Simulation summary

| formula | symmetry | system | theory | remark | substitution energy E_sub [eV] |
|---|---|---|---|---|---|
| Cu2CdSiS2Se2 | Fmm2, #42 | I_Se, 1 in 8 | WC | doubtful: it includes the strain energy of another functional's geometry | 1.69 |
| MgVI4 | R-3m, #166 | Sc_Mg, 1 in 4 | rVV10 | - | 0.11 |
| MgIrCuAl | F-43m, #216 | Pd_Ir, 1 in 8 | hybrid DFT (HSE06) | doubtful: it includes the strain energy of another functional's geometry | -0.26 |
| BaV2O6 | C2/m, #12 | P_O (site 2 of 3), 1 in 36 | DFT (PBEsol) | - | 5.59 |
| K2CaSnO4 | P2/m, #10 | F_O (next to 1 Ca and 2 Sn), 1 in 16 | hybrid DFT (HSE06) | doubtful: it includes the strain energy of another functional's geometry | 0.04 |
| InGa4AlSb6 | Pm, #6 | Ge_Al, 1 in 4 | PET-OMat-S (machine-learned potential) | - | 0.75 |
| Hf5AgSn3 | P63/mcm, #193 | Y_Hf (7-fold site), 1 in 20 | r2SCAN+SOC | doubtful: it includes the strain energy of another functional's geometry | -0.52 |
| HfZr2TaSe8 | C2/m, #12 | P_Se (site 4 of 4), 1 in 16 | DFT (LDA) | doubtful: it includes the strain energy of another functional's geometry | 1.59 |
| chalcopyrite AgInSe2 | - | Ga_In, 1 in 10 | PET-MAD-S 1.6 (machine-learned potential) | - | -0.06 |
| In3PAs2 | P21, #4 | Sn_In (site 2 of 3), 1 in 12 | DFT (PBEsol) | doubtful | 0.77 |
| Hg3ZnS2Se2 | Pmm2, #25 | Br_Se, 1 in 8 | DFT (PBEsol) | doubtful | -0.02 |
| α-Zn3V2O8 | - | Te_Zn (site 1 of 2), 1 in 6 | DFT (PBEsol) | - | 4.23 |
| MoMnFeAl | P4mm, #99 | Ti_Mn, 1 in 8 | DFT (r2SCAN) | - | 0.70 |
| HgGeSb2 | I-42d | Si substituting for Ge, 1 in 10 | DFT (PBEsol) | - | 0.14 |
| CsLiHgSe2 | I-4m2, #119 | Zn_Li, 1 in 5 | DFT (LDA) | doubtful: it includes the strain energy of another functional's geometry | 2.20 |
| Sr3V2O8 | R-3m, #166 | Pb_Sr (10-fold site), 1 in 6 | DFT (PBEsol) | - | 4.38 |